Computed values

crystal & space group & system & method & result \\
\hline
PtCoO2 & R-3m & at 15 GPa & vdW-DF3-opt2 & density of states N(E) averaged over approximately E$_{F}$ ± 0.2 eV 0.137 states/eV per atom \\
Mg$_{3}$BeSe$_{4}$ & R3m & - & CAM-B3LYP+SOC & average volume per atom 23.9 Å3/atom \\
TlAsF6 & R-3 & +1.5% biaxial strain in the (11-20) plane & PET-OMat-S (machine-learned potential) & average volume per atom 17.2 Å3/atom \\
CdHf$_{2}$ & I4/mmm & lattice parameters set to Hf$_{2}$Sb values & DFT (PBEsol) & calculated band gap 0.00 eV \\
ordered In$_{0.25}$Ga$_{0.75}$Te$_{0.5}$S$_{0.5}$ & P3m1 & at 1.5 GPa & rVV10 & average volume per atom 26.8 Å3/atom \\
NiSiO$_{3}$ & R$\bar{3}$ & -1.5% axial strain in the [0001] direction & rigid-ion Morse (force field) & average volume per atom 9.0 Å3/atom \\
NaRbO & F$\bar{4}$3m & - & hybrid DFT (HSE06) & density 3.329 g cm⁻³; average nearest-neighbor distance ⟨d$_{NN}$⟩ 2.722 Å; unit cell dimension a 6.285 Å; ⟨d$_{NN}$⟩ (Na site, 4-fold coordination) 2.722 Å \\
V$_{2}$CaBa$_{2}$O$_{8}$ & R$\bar{3}$m & lattice parameters set to Ba$_{2}$SrV$_{2}$O$_{8}$ values & DD-r2SCANH & calculated E$_{g}$^dir 6.962 eV \\
SnSi$_{2}$Ge$_{3}$ & I$\bar{4}$m2 & - & hybrid DFT (HSE06) & calculated E$_{g}$^dir 0.793 eV \\
B$_{5}$N$_{3}$PAs & Imm2 & at 6 GPa & DFT (PBEsol) & average volume per atom 8.1 Å3/atom \\
ZnBeSi$_{2}$Sb$_{3}$P & P1 & - & r2SCAN+SOC & calculated E$_{g}$^dir 0.884 eV \\
Al$_{2}$B$_{2}$AsP$_{3}$ & Pm & - & r2SCAN-L & average volume per atom 16.3 Å3/atom \\